Calculated properties

Task: estimate the r2SCAN meta-GGA result for TiCr2Mn3 (space group P4/mmm).
Answer: bulk modulus 80 GPa

Task: estimate the r2SCAN meta-GGA result for CuPd3F9 (space group Cc).
Answer: bulk modulus 29 GPa